Computed values

SiI3 adsorbed on Co/Si-terminated CoSi2(110) was studied in rev-vdW-DF2 (remark: some starts fell apart, so it may be short-lived), where its d_min(I–Co), adsorbate I to surface Co equals 2.63 Å, its d_min(Si–Co), adsorbate Si to surface Co equals 2.20 Å, its shortest bond between an Si atom of the adsorbate and an Si atom of the surface equals 2.81 Å, its d_min(I–Si), adsorbate I to surface Si equals 2.99 Å and its r_max(I–Si), adsorbate-internal bonds equals 2.72 Å.